Calculated properties

Calculations on orthorhombic K3PS4 (space group No. 62) with r²SCAN+rVV10 yield a field gradient Vzz (P) of -0.63 ×10²¹ V/m² and a field gradient's asymmetry (P) of 0.98.
Calculations on tetragonal Y-Mg-Zn-Ga compound Y2MgZn3Ga4 (space group No. 115) with r²SCAN yield an elastic constant (C11) of 133 GPa, an elastic constant (C12) of 49.1 GPa, an elastic constant (C13) of 51.7 GPa, an elastic constant (C33) of 145 GPa, an elastic constant (C44) of 53.3 GPa and an elastic constant (C66) of 53.7 GPa.
With r²SCAN+rVV10, we obtain for CuC2N3 (space group Cmcm) an electron mass (along c) of 0.20 m_e, an electron mass (along a) of 0.55 m_e and an electron mass (along b) of 0.91 m_e.
Calculations on tetragonal iron nickel rhodium nitride (FeNi2RhN) (space group No. 123) with HSE yield a computed band gap of 0.00 eV.
With r²SCAN, we obtain for tetragonal calcium tantalum platinum germanide (Ca2TaPt4Ge3) (space group No. 115) a states at the Fermi level per eV per atom of its element (Ca 3d) of 0.38, a states at the Fermi level per eV per atom of its element (Ta 5d) of 1.28, a states at the Fermi level per eV per atom of its element (Pt 5d) of 0.47, a states at the Fermi level per eV per atom of its element (Ge 4s) of 0.039 and a states at the Fermi level per eV per atom of its element (Ge 4p) of 0.50.
Calculations on hexagonal titanium copper zinc nitride (Ti4CuZnN2) (space group No. 187) with r²SCAN yield a states at the Fermi level of 0.49 per eV per atom.
Calculations on orthorhombic La-Ni-Cu compound LaNi3Cu2 (space group No. 65) with r²SCAN yield a nearest neighbours (Ni–Ni) of 2.42 Å, a nearest neighbours (Ni–Cu) of 2.49 Å and a nearest neighbours (La–Ni) of 2.85 Å.
Calculations on monoclinic cesium sodium ruthenium oxide (CsNaRu2O8) (space group No. 12) with r²SCAN yield a distance to the next valence band of its spin of 0.00 eV.
Calculations on tetragonal calcium platinum germanide (CaPt4Ge2) (space group No. 136) with r²SCAN yield a bulk modulus of 167 GPa.
Calculations on CoMn5O12 (space group C2/m) with r²SCAN+U+rVV10 yield a mean Bader basin volume (Co) of 6.9 Å³, a mean Bader basin volume (Mn) of 6.8 Å³ and a mean Bader basin volume (O) of 12.1 Å³.
With r²SCAN+rVV10, we obtain for tetragonal calcium silver antimonide (Ca2AgSb) (space group No. 123) a width of hyperbolic range of 0.00 eV and a mean interband ε2 from 800 to 2500 nm of 21.
Calculations on monoclinic sodium yttrium zirconium selenide (Na2Y2ZrSe6) (space group No. 12) with r²SCAN+rVV10 yield a distance to the next valence band of 0.00 eV.